Calculated properties

r²SCAN predicts that trigonal NiGe₃ (nickel germanide) (space group P3̄m1, #164) (no spin) has a calculated E_gap of 0.0 eV.
HSE06 gives tetragonal As1 K1 Mn2 Te1 (space group I4mm, #107) a calculated E_gap of 1.7 eV.
r2SCAN+rVV10 predicts that monoclinic RuP₃ (ruthenium phosphide) (space group C2/c, #15) has a calculated E_gap of 0.9 eV.
r²SCAN gives orthorhombic LiAgF₄ (lithium silver fluoride) (space group Pbcm, #57) a calculated E_gap of 1.8 eV.
HSE06 with spin-orbit coupling gives orthorhombic LiAlSi₂ (lithium aluminum silicide) (space group Imm2, #44) a calculated E_gap of 0.6 eV.
r2SCAN+U predicts that rhombohedral Ca₄MgO₅ (calcium magnesium oxide) (space group R3̄m, #166) has a calculated E_gap of 4.3 eV.
r²SCAN predicts that Hf3O4 (space group P-1) has a calculated E_gap of 0.0 eV.
r2SCAN+rVV10 predicts that rhombohedral Mn₂Rh₂S₅ (manganese rhodium sulfide) (space group R3m, #160) has a calculated E_gap of 0.0 eV.